* Sc5InN6 in P2/m: optPBE-vdW average electron effective mass 0.30 m_0